HSE06+D3(BJ) predicts that AsClSe (C2/m) has a volume of 23.6 Å³/atom.
PBEsol predicts that Cd3Zn5S5Se3 (P3m1) (remark: doubtful) has a mean electronic relative permittivity of 6.732 and a long-wavelength refractive index (mean over directions) of 2.595.
HSE06 gives InIrRhTi (I-4m2) a volume of 15.4 Å³/atom.
HSE06 gives HfPb3O8 (Immm) a computed band gap of 1.53 eV.